Computed values

formula & functional & ionization potential [eV] \\
\hline
(110) ferroelectric NaNO2 surface & r²SCAN & 5.9 \\